{"compound": "AlCuMg2Te4", "space_group": "I-42m, #121", "method": "PBEsol", "remark": "without LO-TO splitting", "top optical phonon [cm⁻¹]": 300}
{"compound": "ordered CdS0.25Se0.75", "space_group": "C2/m, #12", "method": "r²SCAN", "density [g/cm³]": 6.669, "mean distance to the nearest neighbour [Å]": 2.780, "lattice constant a [Å]": 13.21, "lattice constant b [Å]": 3.984, "lattice constant c [Å]": 6.904, "β of the conventional cell [°]": 100.1}
{"compound": "Cu6PtNi", "space_group": "P4/nmm, #129", "method": "PBEsol", "energy of formation [eV per atom]": -0.06}
{"compound": "GaPd5Zr", "space_group": "P4/mmm, #123", "method": "PBEsol", "elastic constant C33 [GPa]": 246.8, "elastic constant C44 [GPa]": 84.74, "Poisson's ratio (Hill average)": 0.316, "longitudinal speed of sound in a polycrystal [km/s]": 5.124, "transverse speed of sound in a polycrystal [km/s]": 2.659, "elastic Debye temperature [K]": 353.3}
{"compound": "ordered CaCuP0.5As0.5", "space_group": "P-6m2, #187", "method": "OFR2", "volume [Å³ per atom]": 18.7}
{"compound": "Mo2NbTe6", "space_group": "P-6m2, #187", "method": "LDA", "density of states within about 0.2 eV of the Fermi level [states/eV per atom]": 0.394}
{"compound": "ordered In0.2Al0.8As0.8Sb0.2", "space_group": "I-4m2, #119", "system": "(001) in-plane biaxial strain of +2.4%, no out-of-plane cell relaxation", "method": "TASK", "theoretical band gap [eV]": 1.91}
{"compound": "MgMo3", "space_group": "Pm-3n, #223", "method": "HISS", "density of states within about 0.2 eV of the Fermi level [states/eV per atom]": 0.640, "elastic constant C11 [GPa]": 414.0, "elastic constant C12 [GPa]": 125.0}